Formula  Space group  Case  Theory  Remark  Result
VPd3  Pm-3m  Cd substituting for V, 1 in 8  HISS  -  density of states N(E) averaged over approximately EF ± 0.4 eV 0.479 states/eV per atom; electron spin polarization in an energy window around EF -24.51 %; largest local magnetic moment (spin contribution) 2.503 Bohr magnetons
ZrSn4S2Se8  Cm  2D sheet, 2 ML  r²SCAN+D3(BJ)  -  mean NN distance 2.659 Å; thickness between the outermost atoms 9.581 Å; average interlayer spacing 6.225 Å
AgNbSe3  Cmcm  (100) slab, 6.9 Å thick film  DFT-HSE06  -  calculated direct gap Eg,dir 0.921 eV
ScZr4In  Cmmm  (010) slab, 7.1 Å thick film  DFT (LDA)  -  WF 3.45 eV
CaRhAl5  P4/mmm  Cd_Al (12-fold site), 1/20 substitution  DFT-r2SCAN  -  density of states N(E) averaged over approximately EF ± 0.4 eV 0.343 states/eV per atom
ScNb2Si2  P4/mbm  (100) slab, 17.1 Å thick film  DFT-PBEsol  -  WF 3.96 eV
La2GeI2  -  Se_I in a sheet, 1/14 substitution  vdW-DF3-opt1  doubtful  WF 4.99 eV
Sr6PdZn  P-31c  -  DFT-r2SCAN  -  lattice parameter a 7.610 Å; c lattice constant 14.56 Å
HfGeO4  P4/nbm  (100) surface, 5.1 Å film  DFT-HSE06  -  CBM depth below vacuum 3.23 eV
MgLa2Au3Ga4  P-4m2  neutral Ga vacancy (site 3 of 3), 30-atom cell  BEEF-vdW  -  density of states N(E) averaged over approximately EF ± 0.4 eV 0.560 states/eV per atom
BaGaAl  P4/nmm  (100) surface, 8.9 Å film  N12-SX  -  WF 2.48 eV
Sr3Fe2GaO9  P-3m1  v_Sr^0 (site 1 of 2), vs. pure elements, 45 atoms/cell  MS0  doubtful: it includes the strain energy of another functional's geometry  defect formation enthalpy ΔHf 7.88 eV
Ag4Al5  P-1  -  EAM (force field)  -  GH 29.37 GPa; E_VRH 80.61 GPa; Poisson's ratio from the Hill-averaged bulk and shear moduli 0.372; longitudinal wave speed cL in a polycrystal 4.801 km s⁻¹; transverse wave speed cT in a polycrystalline solid 2.166 km s⁻¹; θD from elastic constants 284.6 K
L21 TiMn2Ge  -  (110) slab, 8.2 Å thick film  BEEF-vdW  doubtful  WF 4.56 eV
HfRuPdGa  I-4m2  (100) slab, 10.5 Å thick film  HSEsol  -  calculated bandgap 0.00 eV
ScFeAl2  P4/mmm  (110) slab, 6.2 Å thick film  r²SCAN+rVV10  doubtful  electron spin polarization in an energy window around EF -6.59 %